Task: estimate the r²SCAN result for a neutral Si vacancy in triclinic Sr₃Pd₃Si in P1̄, No. 2 (28-atom supercell) (remark: doubtful: the average over energy may be far from the value at the Fermi level itself, and can even change the other way).
Answer: density of states within about 0.4 eV of the Fermi level 0.443 states/eV per atom